* Si(100)-(2×1) surface with every surface dimer terminated by one Cl per atom, etch step (*Ge)(*Si)SiCl2 + HCl(g) → (*Si)SiCl3 + *GeH (HCl breaking the Si-Ge back bond; once the site has reacted with 1 Cl2; Ge in place of one of the site's Si neighbours), 1.18 nm² cell: HSE06-D3(BJ)//r2SCAN+rVV10 with a CCSD(T) cluster correction (remark: not checked against measurements; includes the strain of a crowded layer) adsorption energy E_ads prior to reaction, with negative values for exothermic adsorption -0.14 eV, ΔE_rxn (separated reactants → product) -0.93 eV
* α-cristobalite SiO2(101) with 4.9 F per nm², etch step (*O)SiF3 + CHF3(g) → *OCHF2 + SiF4(g) (CHF3 breaking the last Si-O back bond; once the site has reacted with 2 HF), 1.63 nm² cell: HSE06-D3(BJ)//r2SCAN+rVV10 (remark: not checked against measurements) adsorption energy ΔE_ads of the unreacted species (more negative = more strongly bound) -0.15 eV, overall reaction energy (isolated reactants to isolated products) 0.05 eV, energy change on forming the adsorbed products from the separated reactants -0.16 eV, energy required to desorb the volatile reaction product 0.20 eV
* 2×1-reconstructed clean Si(001), reaction AsH3(g) → AsH2* + H* (dissociative adsorption; AsH2 goes to the Si atom and H to the Ge atom) at the two atoms of one dimer (bare Si and bare Ge), 2.36 nm² cell: RPBE//r2SCAN+rVV10 (remark: not checked against measurements) E_ads of the unreacted molecule (negative = bound) -0.47 eV, reaction energy ΔE, separated reactants → product -1.36 eV
* clean (110)-oriented GaAs surface, reaction Zn(CH3)2(g) → ZnCH3* + CH3* (dissociative adsorption; ZnCH3 goes to the As atom and CH3 to the Ga atom) at two bonded surface atoms (bare Ga and bare As), 1.35 nm² cell: RPBE//r2SCAN+rVV10 (remark: not checked against measurements) E_ads of the unreacted molecule (negative = bound) 0.38 eV, reaction energy ΔE, separated reactants → product -0.33 eV
* hydroxylated m-HfO2(-111), OH_t = 2.3 nm⁻² and OH_br = 2.3 nm⁻² (t = terminal, br = bridging), reaction O-H* + SiPh(OMe)3 → O-SiPh(OMe)2* + MeOH (first ligand exchange), 1.31 nm² cell: rev-vdW-DF2//r2SCAN+rVV10 (remark: not checked against measurements) E_ads of the unreacted molecule (negative = bound) -1.89 eV, reaction energy ΔE, separated reactants → separated products -1.71 eV, pre-desorption reaction energy, from separated reactants to adsorbed products -2.75 eV, E_des (product) 1.04 eV
* clean (10-10)-oriented β-Si3N4 surface, etch step CH3Cl(g) → CH3 (on 1 N) + Cl (on 1 Si), with the surface's N-Si parted (CH3Cl breaking its C-Cl bond), 1.32 nm² cell: r2SCAN+rVV10 (remark: not checked against measurements) adsorption energy ΔE_ads of the unreacted species (more negative = more strongly bound) -1.23 eV, ΔE (separated reactants → product) -4.27 eV
* Mo(110)-(2×1)-O surface (0.5 ML, threefold hollow sites), reaction H2S → SH* + H* (dissociative adsorption), 1.12 nm² cell: RPBE//r2SCAN+rVV10 (remark: not checked against measurements) E_ads of the unreacted molecule (negative = bound) -0.11 eV, reaction energy ΔE, separated reactants → product -0.47 eV, best-site reaction energy, separated reactants to product (best of the sites found) -1.02 eV
* clean α-MoO3(010), ligand transfer O* + SO2Cl2 → O-SO2Cl* + Cl*, which hands Cl to a top Mo atom (originally bonded to 6 O), 1.29 nm² cell: RPBE//r2SCAN+rVV10 (remark: not checked against measurements; the slab may be too thin) adsorption energy E_ads prior to reaction, with negative values for exothermic adsorption 0.34 eV, ΔE_rxn (separated reactants → product) 1.65 eV
* H-terminated 4H-SiC(11-20), reaction SiHCl(g) + H* → SiH2Cl* (insertion in a surface bond) at a surface Si atom, 1.07 nm² cell: ωB97M-V//r2SCAN+rVV10 (remark: not checked against measurements) E_ads of the unreacted molecule (negative = bound) -0.67 eV, reaction energy ΔE, separated reactants → product -1.91 eV
* clean wurtzite ZnO(10-10) surface, ligand transfer O* + SiF4 → O-SiF3* + F*, which hands F to a top Zn atom (originally bonded to 3 O), 1.34 nm² cell: rev-vdW-DF2//r2SCAN+rVV10 (remark: not checked against measurements) adsorption energy E_ads prior to reaction, with negative values for exothermic adsorption -1.51 eV, ΔE_rxn (separated reactants → product) -1.12 eV
* amorphous AlF3, ligand transfer F* + SiHCl(CH3)2 → Cl* + SiHF(CH3)2, which hands Cl to a top Al atom (originally bonded to 5 F), 1.39 nm² cell: ωB97M-V//r2SCAN+rVV10 (remark: not checked against measurements; one site of one small amorphous model) adsorption energy E_ads prior to reaction, with negative values for exothermic adsorption -1.15 eV, overall reaction energy, separated reactants to separated products -0.08 eV, energy of the adsorbed product state with respect to the separated reactants -0.56 eV, reaction energy of the product desorption step 0.48 eV
* clean InP(110), reaction AsH3(g) → AsH2* + H* (dissociative adsorption; AsH2 goes to the In atom and H to the P atom) at two bonded surface atoms (bare In and bare P), 1.47 nm² cell: HSE06-D3(BJ)//r2SCAN+rVV10 (remark: not checked against measurements) binding energy of the reactant to the surface (negative if bound) -0.80 eV, product energy relative to the isolated reactants -1.19 eV